(001)-oriented ferroelectric PbTiO₃ film (P4mm) sandwiched between short-circuited nickel-terminated NiAl(001) electrodes, 16 cation planes thick, ending in TiO2 below and PbO above, CsCl-type NiAl strained to fit the film, abrupt single-domain model, polarized away from the top interface, planes counted from the interface that the polarization points away from
functional: r²SCAN+rVV10
remark: not checked against measurements
out-of-plane polar cation-anion offset in cation plane 7: 0.27 Å
out-of-plane polar cation-anion offset in cation plane 8: 0.22 Å
out-of-plane polar cation-anion offset in cation plane 9: 0.27 Å
out-of-plane polar cation-anion offset in cation plane 10: 0.22 Å
out-of-plane polar cation-anion offset in cation plane 11: 0.27 Å
out-of-plane polar cation-anion offset in cation plane 12: 0.22 Å

a shorted capacitor of wurtzite Al0.86Sc0.14N (0001) between Al(111) electrodes, 8 cation planes thick, ordered alloy with zigzag chains of the rarer cation, fcc Al strained to fit the film, abrupt single-domain model, planes counted from the interface that the polarization points away from
functional: r²SCAN+rVV10
remark: not checked against measurements; an electrode reconstructed
out-of-plane polar cation-anion offset in cation plane 7: 0.56 Å
out-of-plane polar cation-anion offset in cation plane 8: 0.60 Å

a shorted capacitor of tetragonal (P4mm) PbTiO3 (001) between O-ended IrO2(110) electrodes, 11 cation planes thick, ending in TiO2, rutile IrO2 strained to fit the film, abrupt single-domain model, planes counted from the interface that the polarization points away from
functional: r²SCAN+rVV10
remark: not checked against measurements; an electrode reconstructed
out-of-plane polar cation-anion offset in cation plane 7: 0.29 Å
out-of-plane polar cation-anion offset in cation plane 8: 0.39 Å
out-of-plane polar cation-anion offset in cation plane 9: 0.29 Å
out-of-plane polar cation-anion offset in cation plane 10: 1.05 Å
out-of-plane polar cation-anion offset in cation plane 11: 0.36 Å

Pt(111)/w-Al₀.₆₇Sc₀.₃₃N(0001)/Pt(111) capacitor in short circuit, 8 cation planes thick, ordered alloy with zigzag chains of the rarer cation, fcc Pt strained to fit the film, abrupt single-domain model, polarized from bottom to top, with one added N atom in the layer of cation plane 5 from the bottom, one per 55 Å², neutral cell, planes counted from the interface that the polarization points away from
functional: r²SCAN+rVV10
remark: not checked against measurements
out-of-plane polar cation-anion offset in cation plane 7: 0.49 Å
out-of-plane polar cation-anion offset in cation plane 8: 0.54 Å

a shorted capacitor of wurtzite Al0.67Sc0.33N (0001) between Ti-ended TiN(111) electrodes, 8 cation planes thick, ordered alloy with zigzag chains of the rarer cation, rock-salt TiN strained to fit the film, abrupt single-domain model, with Nb in place of the metal of the electrode's first plane at its top interface, polarized toward the top interface, planes counted from the interface that the polarization points away from
functional: r²SCAN+rVV10
remark: not checked against measurements; the electrode is strained by up to 5.6%
out-of-plane polar cation-anion offset in cation plane 7: 0.53 Å
out-of-plane polar cation-anion offset in cation plane 8: 0.57 Å

Mo(110)/w-Al₀.₆₇Sc₀.₃₃N(0001)/Mo(110) capacitor in short circuit, 8 cation planes thick, ordered alloy with zigzag chains of the rarer cation, bcc Mo strained to fit the film, abrupt single-domain model, polarized from bottom to top, with one N vacancy in the layer of cation plane 6 from the bottom, one per 83 Å², neutral cell, planes counted from the interface that the polarization points away from
functional: r²SCAN+rVV10
remark: not checked against measurements
out-of-plane polar cation-anion offset in cation plane 7: 0.56 Å
out-of-plane polar cation-anion offset in cation plane 8: 0.59 Å

short-circuited IrO₂(100)/Pca2_1-Hf₀.₅Zr₀.₅O₂(001)/IrO₂(100) heterostructure with each electrode terminated by its O plane, 8 cation planes thick, ordered alloy, rutile IrO2 strained to fit the film, abrupt single-domain model, polarization counted from cubic fluorite, with 1/2 O added and 1/2 H added for each outermost cation at its top interface, polarized away from the top interface, planes counted from the interface that the polarization points away from
functional: r²SCAN+rVV10
remark: not checked against measurements
out-of-plane polar cation-anion offset in cation plane 7: 0.17 Å